amorphous InGaZnO4 of low density (5.24 g/cm³), In atom (neighbours O at 2.05, 2.12, 2.23 and 2.26 Å; nearest metal Ga at 3.11 Å; 2.0 Å from the defect) with the most spin in its sphere at an O vacancy with one H 3.9 Å away (charge 0; as H on metal; the missing O was bonded to 1 In, 2 Ga and 1 Zn; the metals nearest to the vacant site are In at 2.0 Å, Zn at 2.3 Å, Zn at 2.4 Å, In at 2.6 Å and Zn at 3.5 Å); LAK on r²SCAN geometries (remark: not checked against measurements; a learned potential made the glass; it may ionize in a larger cell; the isotropic part lacks core polarization; this form is never the stable one in HSE06); ¹¹⁵In isotropic hyperfine coupling constant: 3376 MHz; ¹¹⁵In hyperfine interaction along the principal axis of weakest coupling: 3307 MHz; ¹¹⁵In A-tensor principal value (middle by absolute value): 3313 MHz; ¹¹⁵In hyperfine coupling tensor principal component (largest in magnitude): 3507 MHz
a-InGaO (In:Ga = 1:1), In atom (neighbours O at 2.04, 2.05, 2.10 and 2.28 Å; nearest metal Ga at 3.07 Å; 2.33 Å from the defect) at an O vacancy with one H 3.4 Å away (charge 0; as H on metal; the missing O was bonded to 3 In and 1 Ga; the metals nearest to the vacant site are In at 1.6 Å, Ga at 2.2 Å, In at 2.3 Å, In at 3.3 Å and Ga at 3.6 Å); LAK on r²SCAN geometries (remark: not checked against measurements; a learned potential made the glass; the isotropic part lacks core polarization; this form is never the stable one in HSE06); ¹¹⁵In isotropic hyperfine coupling constant: 655 MHz; ¹¹⁵In hyperfine interaction along the principal axis of weakest coupling: 605 MHz; ¹¹⁵In A-tensor principal value (middle by absolute value): 609 MHz; ¹¹⁵In hyperfine coupling tensor principal component (largest in magnitude): 752 MHz